DFT results

A sulfur substitutional on nitrogen in Ge$_{3}$N$_{4}$ in No. 220 (substituted fraction x = 1/16) was studied in DFT-PBEsol (remark: doubtful), where its substitutional energy equals 2.51 eV. Sb substituting for Si in Sn2Ge5Si in P3m1 (1 in 4) was studied in PET-OMat-S (machine-learned potential), where its substitutional energy equals 0.16 eV. An antimony substitutional on magnesium in spinel MgO$_{4}$Rh$_{2}$ in No. 227 (substituted fraction x = 1/4) was studied in DFT-PBEsol, where its substitutional energy equals 4.93 eV. Within DFT-PBE, a zirconium substitutional on titanium in O$_{4}$SiTi in No. 5 (substituted fraction x = 1/6) (remark: doubtful: it includes the strain energy of another functional's geometry) is found to have a substitutional energy of -0.46 eV. B substituting for C (next to 6 Nb) in HfNbAlC in P-3m1 (1 in 8) was studied in DFT-PBE, where its substitutional energy equals 0.37 eV. Within SevenNet-0 (machine-learned potential), N substituting for O (next to 2 Zr) in Pb2ZrTiO6 in Pm (1 in 18) (remark: doubtful: it relaxed to a cell whose proportions differ from the given one's by over 8%) is found to have a substitutional energy of 4.54 eV. Within SevenNet-l3i5+D3(BJ) (machine-learned potential), a bismuth substitutional on magnesium in AsKMg in No. 59 (-3% biaxial strain in the (100) plane (indexed on the ordered cell), 1 in 8) is found to have a substitutional energy of 2.04 eV. Within DFT (LDA), a tin substitutional on aluminum (4-fold site) in Al$_{3}$Cs in No. 22 (substituted fraction x = 1/18) (remark: doubtful: it includes the strain energy of another functional's geometry) is found to have a substitutional energy of -0.39 eV. P substituting for Se (8-fold site) in Cu3Se2 in Cmm2 (1 in 12) was studied in PET-OMAD-S (machine-learned potential), where its substitutional energy equals 0.25 eV. Within DFT-PBE, a germanium substitutional on gallium in GaN$_{2}$Sc in No. 166 (substituted fraction x = 1/7) is found to have a substitutional energy of 1.69 eV. A manganese substitutional on chromium in Z-phase CrNNb (substituted fraction x = 1/8) was studied in DFT-r2SCAN (remark: doubtful), where its substitutional energy equals 0.38 eV. Within DFT-PBE, cobalt on a lattice site in Fe in No. 139 (substituted fraction x = 1/32) is found to have a substitutional energy of 0.17 eV. Within DFT-PBEsol, a magnesium substitutional on strontium in cubic O$_{3}$SrTi in No. 221 (substituted fraction x = 1/8) (remark: doubtful) is found to have a substitutional energy of 3.33 eV. Within SevenNet-0 (machine-learned potential), a carbon substitutional on nitrogen in HLi$_{4}$N in No. 15 (substituted fraction x = 1/4) is found to have a substitutional energy of 3.30 eV. An antimony substitutional on silicon in GeSiW in No. 65 (substituted fraction x = 1/12) was studied in PET-OMat-S (machine-learned potential), where its substitutional energy equals 1.89 eV. Ba substituting for Sr in SrAl4 in I4/mmm (1 in 5) was studied in DFT-r2SCAN, where its substitutional energy equals -0.06 eV. Within DFT-PBEsol, N substituting for O (site 2 of 8) in Mg3Zn5O8 in Pm (1 in 16) is found to have a substitutional energy of 4.49 eV. P substituting for N (next to 1 Hf, 3 Nb and 2 Ta) in HfTaNb4N6 in Pm (1 in 12) was studied in DFT-PBE (remark: doubtful: it includes the strain energy of another functional's geometry), where its substitutional energy equals 3.21 eV. An antimony substitutional on copper in Cr$_{2}$CuSe$_{4}$ in No. 141 (substituted fraction x = 1/4) was studied in BLYP (remark: doubtful: it includes the strain energy of another functional's geometry), where its substitutional energy equals 0.77 eV. A magnesium substitutional on gallium (site 1 of 3) in Ga$_{3}$InO$_{6}$ in No. 146 (substituted fraction x = 1/12) was studied in MACE-MPA-0 (machine-learned potential), where its substitutional energy equals -0.94 eV. Within SCAN, Hf substituting for Ti (next to 3 S and 3 Se) in Ti3SeS2 in P-6m2 (1 in 12) (remark: doubtful: it includes the strain energy of another functional's geometry) is found to have a substitutional energy of 0.07 eV. Within DFT-PBEsol, an indium substitutional on boron (site 1 of 3) in Al$_{4}$As$_{6}$B$_{3}$N in No. 8 (substituted fraction x = 1/9) is found to have a substitutional energy of -0.69 eV. Sr substituting for Ba in BaSb2O6 in P-31m (1 in 6) was studied in DFT-PBE, where its substitutional energy equals 0.15 eV. An indium substitutional on silicon (site 2 of 2) in C$_{2}$SiV in No. 156 (substituted fraction x = 1/8) was studied in DFT (LDA) (remark: doubtful: it includes the strain energy of another functional's geometry), where its substitutional energy equals 3.11 eV. Within MACE-MPA-0 (machine-learned potential), a sulfur substitutional on phosphorus in Cl$_{3}$Mg$_{2}$PSn in No. 123 (substituted fraction x = 1/4) is found to have a substitutional energy of -0.93 eV. A zinc substitutional on silicon in fluorite-type CoSi$_{2}$ (substituted fraction x = 1/16) was studied in DFT-PBEsol, where its substitutional energy equals 1.38 eV. Within DFT-PBE, Zn substituting for Na (11-fold site) in hexagonal Na3Sb in P63/mmc (1 in 18) (remark: doubtful: it includes the strain energy of another functional's geometry) is found to have a substitutional energy of 1.27 eV. Within DFT-PBE, a phosphorus substitutional on sulfur (site 2 of 3) in NbS$_{3}$TeW in No. 156 (substituted fraction x = 1/12) (remark: doubtful: it includes the strain energy of another functional's geometry) is found to have a substitutional energy of 1.39 eV. A tin substitutional on germanium (site 2 of 2) in C$_{3}$Ge$_{2}$Pb in No. 156 (substituted fraction x = 1/8) was studied in DFT-r2SCAN, where its substitutional energy equals 0.38 eV. Within DFT-r2SCAN, Zr substituting for Ti in TiW7 in P2/m (1 in 4) is found to have a substitutional energy of 0.88 eV. Within PET-OMat-S+D3(BJ) (machine-learned potential), a tellurium substitutional on antimony in Al$_{4}$As$_{2}$PSb in No. 6 (substituted fraction x = 1/4) is found to have a substitutional energy of -0.29 eV. Within DFT-PBEsol, a manganese substitutional on indium in CuIn$_{2}$S$_{4}$ in No. 141 (substituted fraction x = 1/8) is found to have a substitutional energy of -0.41 eV.